Computed values

clean (110) facet of W, reaction AlMe3 → C3H8Al* + H* (by C-H scission; AlMe3 = trimethylaluminium) at a full inhibitor layer of (dimethylamino)trimethylsilane (bound by SiMe3(NMe2) → SiC5H14N* + ½ H2; 2.0 per nm²), A = 1.48 nm² per cell by r2SCAN+rVV10 (remark: other bonds change too) → transition-state Bader charge of the reacting W atom -0.01 e, transition-state Bader charge of the reacting C atom -0.99 e, transition-state Bader charge of the reacting H atom -0.10 e